compound; case; method; remark; shortest Ar–Ge bond length, q = 0 [Å]; shortest Ar–Te bond length, q = -2 [Å]
rhombohedral germanium monotelluride; Arᵢ defect; DD-RSH-CAM; the guest may have taken a host atom's site; 3.06; 3.21